r2SCAN+rVV10 predicts that C6H4F4Br2N2 [P-1] (lattice fixed to that of C6H4F4I2N2) has a calculated E_gap of 3.58 eV.
rev-vdW-DF2 predicts that SbPS [P4/nmm] (lattice fixed to that of SbPSe) has a mean density of states in a window of roughly ±0.2 eV centred on EF of 0.368 states/eV per atom.
DFT-LDA predicts that V2TaNbO8 [Cmm2] (spins ferromagnetic) has a magnetic moment of 0.33 Bohr magnetons per atom.
GGA-PBEsol predicts that Mn5Sn6 [Immm] (on the lattice of Mn5Ga6) has an average nearest-neighbor distance of 2.503 Å and an average Sn-site bond length (first coordination sphere) of 2.665 Å.
GGA-PBEsol gives Cs2LiYI6 [Fm-3m] (+1% uniaxial strain along [110]) an electron effective mass m* of 0.83 m₀.
r2SCAN meta-GGA gives Hf2Co3Ni4 [C2/m] a lattice parameter a of 4.597 Å, a unit-cell parameter b of 8.088 Å, a c lattice constant of 6.315 Å, a mass density of 11.31 g/cm3, an average nearest-neighbor distance of 2.419 Å and a lattice parameter β (conventional cell) of 106.0 °.
DFT-LDA gives MgNi2B2 [I4/mmm] a mean density of states in a window of roughly ±0.2 eV centred on EF of 0.530 states/eV per atom.
r2SCAN+D3(BJ) predicts that SeO2 [Pmc21] (+1% biaxial strain in the (010) plane) has an electron effective mass m* of 0.98 m₀.
GGA-PBEsol gives Y6CuAuAl4 [I4/mmm] a formation energy from the elements of -0.46 eV atom⁻¹.
When Nb2O5 (H, P2/m) is measured, the highest zone-centre phonon is 995 cm⁻¹ (298 K). GGA-PBEsol gives N-Nb2O5 [C2/m] (remark: without LO-TO splitting) a top zone-centre optical mode of 1000 cm⁻¹.
GGA-PBEsol gives PtPdSi [Amm2] (+3% strain applied along the [100] axis) a mean density of states in a window of roughly ±0.2 eV centred on EF of 0.223 states/eV per atom, an E_strained − E_unstrained of 2.767 meV/atom and a uniaxial tensile stress (negative in compression) of 2.196 GPa.
rVV10 predicts that NpOI [P4/nmm] (remark: doubtful) has a calculated E_gap of 0.00 eV.